Q: What does LAK on r2SCAN geometries give for AlAs (F-43m) with Mg on 3.12% of the Al sites (6.8×10²⁰ cm⁻³) (periodic array of neutral dopants, at the undoped r2SCAN lattice, no spin-orbit coupling) (remark: not checked against measurements)?
A: The E_V − E_F is 0.126 eV and the ε_c − ε_F is 2.261 eV.

Task: estimate the r2SCAN meta-GGA result for Ge (Fd-3m) with Be on 0.781% of the Ge sites (3.4×10²⁰ cm⁻³) (periodic array of neutral dopants, at the undoped r2SCAN lattice, no spin-orbit coupling, conduction band edge taken at L) (remark: not checked against measurements).
Answer: E_V − E_F 0.314 eV and ε_c − ε_F 0.726 eV

Q: What does LAK on r2SCAN geometries give for GaAlAs2 (P-4m2) with Mg on 12.5% of the Al sites (1.4×10²¹ cm⁻³) (ordered alloy, periodic array of neutral dopants, at the undoped r2SCAN lattice, no spin-orbit coupling) (remark: not checked against measurements)?
A: The E_F depth below E_V (undoped host in the RBA, same hole density p) is 0.285 eV and the D(E_F) for rigid bands of the pure host at matched hole density is 7.7e+21 per eV per cm³.

Task: estimate the HSE06 on r2SCAN geometries result for BP (F-43m) with Be on 3.12% of the B sites (1.3×10²¹ cm⁻³) (periodic array of neutral dopants, at the undoped r2SCAN lattice, no spin-orbit coupling) (remark: not checked against measurements).
Answer: E_F depth below E_V (undoped host in the RBA, same hole density p) 0.357 eV and D(E_F) for rigid bands of the pure host at matched hole density 5.8e+21 per eV per cm³

Task: estimate the HSE06 on r2SCAN geometries result for the F-43m phase of BAs with Ge-for-As substitution at 3.12% of the As positions (doping level 1.1×10²¹ cm⁻³) (periodic charge-neutral doping, pristine r2SCAN lattice constants, SOC not included) (remark: not checked against measurements).
Answer: E_F depth below E_V (undoped host in the RBA, same hole density p) 0.385 eV and D(E_F) for rigid bands of the pure host at matched hole density 4.7e+21 per eV per cm³

Q: What does LAK on r2SCAN geometries give for GaAlAs2 (P-4m2) doped with beryllium to 6.8×10²⁰ cm⁻³ (6.25% of the gallium sites) (ordered alloy, neutral dopants in a periodic supercell, undoped r2SCAN lattice parameters, without SOC) (remark: not checked against measurements)?
A: The E_F depth below E_V (undoped host in the RBA, same hole density p) is 0.185 eV and the D(E_F) for rigid bands of the pure host at matched hole density is 5.9e+21 per eV per cm³.

Task: estimate the TASK on r2SCAN geometries result for Si3Ge (P-4m2) doped with thallium to 7.5×10²⁰ cm⁻³ (2.08% of the silicon sites) (chemically ordered alloy, supercell of neutral dopants, mm2 dopant site with 2 Si and 2 Ge nearest neighbors, lattice constants from undoped r2SCAN, SOC not included) (remark: not checked against measurements; another form is close in energy, and other methods may prefer it).
Answer: Fermi level position below the valence band maximum of the undoped host at the same hole concentration with a jellium background 0.317 eV

Task: estimate the r2SCAN meta-GGA result for Si3Ge (P-4m2) doped with gallium to 1.9×10²⁰ cm⁻³ (1.56% of the germanium sites) (ordered alloy, neutral dopants in a periodic supercell, undoped r2SCAN lattice parameters, without SOC) (remark: not checked against measurements).
Answer: Fermi level position below the valence band maximum of the undoped host at the same hole concentration with a jellium background 0.124 eV

Q: What does r2SCAN meta-GGA give for InSb (F-43m) at a substitutional Be doping level of 2.3×10²⁰ cm⁻³ (In-site dopant fraction x = 1.56%) (ordered neutral dopants, r2SCAN+rVV10 lattice parameters of the pristine host, spin-orbit coupling neglected) (remark: not checked against measurements)?
A: The Fermi level position below the valence band maximum of the undoped host at the same hole concentration with a jellium background is 0.127 eV.

Q: What does TASK on r2SCAN geometries give for AlAs (F-43m) at a substitutional Si doping level of 6.8×10²⁰ cm⁻³ (As-site dopant fraction x = 3.12%) (periodic charge-neutral doping, pristine r2SCAN lattice constants, SOC not included) (remark: not checked against measurements)?
A: The Fermi level position below the valence band maximum of the undoped host at the same hole concentration with a jellium background is 0.145 eV.